Crystal; Symmetry; Case; Functional; Result
cubic Cu3CoW4Nb4Ti4; P-43m, No. 215; -; DFT (r2SCAN); volume per atom 15.5 Å3/atom
tetragonal AgLaSe; P4/nmm, No. 129; -; DFT (r2SCAN); electronic density of states near the Fermi level (within about 0.2 eV) 0.163 states/eV per atom
orthorhombic Ti2As; Pnma, No. 62; lattice fixed to that of Ti2P; DFT (r2SCAN); electronic density of states near the Fermi level (within about 0.4 eV) 0.708 states/eV per atom
tetragonal Sn2La2O5Se2; I4/mmm, No. 139; -; DFT (r2SCAN); "hole effective mass (harmonic mean over directions) 0.394 m₀; optical transition energy (median) 5.875 eV"